{"compound": "Pb2CdHgS3Se", "space_group": "R3m, no. 160", "system": "superlattice with 2/2 periodicity", "method": "HSE06", "heat of formation [eV per atom]": -0.42}